Formula & Space group & Method & E_f [eV atom⁻¹] & experimental value \\
\hline
α-calcium tetrahydroborate & #70 & HSE06 & -0.4 & - \\
B2 Ba2 Eu1 O6 & #8 & r2SCAN & -3.0 & - \\
AlSeBr & Pca21 & HSE06+D3 & -1.1 & - \\
tetragonal Ca3Mn2Ge3O12 garnet & - & r²SCAN+U & -2.5 & - \\
Ni5Al3 & Im-3m & r2SCAN & -0.5 & - \\
Ba2 O6 Ta1 Tl1 & #87 & r2SCAN & -2.7 & - \\
Rb2NaScBr6 & Fm-3m & r²SCAN+rVV10 & -2.0 & - \\
europic fluoride & #176 & r2SCAN & -4.0 & EuF3 (Pnma): formation enthalpy -1638 kJ/mol \\